Simulation summary

When YFe3 in #166 is calculated with DFT (r2SCAN), the shear modulus μ is 55 GPa and the Young's modulus E is 142 GPa.
We ran r²SCAN+rVV10 on HgAsP in #33 and found that its shear modulus μ is 25 GPa and its Young's modulus E is 65 GPa.
We ran DFT (r2SCAN) on PbBi2S4 in #166 (nonmagnetic calculation) and found that its shear modulus μ is 16.9 GPa and its Young's modulus E is 41.8 GPa.
When BaLaY3Si3O13 in #2 is calculated with DFT (r2SCAN), the shear modulus μ is 62 GPa and the Young's modulus E is 160 GPa.